La$_{5}$Ru$_{2}$Sn (I4/mcm, tetragonal) / r2SCAN meta-GGA / ε$_{2}$ at 3 eV excluding the intraband (Drude) term: 16 / ε$_{2}$ at 5 eV excluding the intraband (Drude) term: 6.0
C$_{16}$H$_{32}$CuN$_{14}$O$_{6}$ (P$\bar{1}$, triclinic) / r²SCAN+rVV10 / saturation magnetisation μ_0M_s: 0.019 T
C2H6AlBr3Te (Pbcm) / r²SCAN with spin–orbit coupling / r²SCAN energy gap with spin-orbit interaction: 3.95 eV
Tl$_{3}$Mg$_{2}$VF$_{9}$ (P$\bar{3}$m1, trigonal) / r²SCAN+U / F 2p electron count per atom (filled states): 5.7 / centre of gravity of the occupied F 2p states with respect to the top of the valence band: -5.72 eV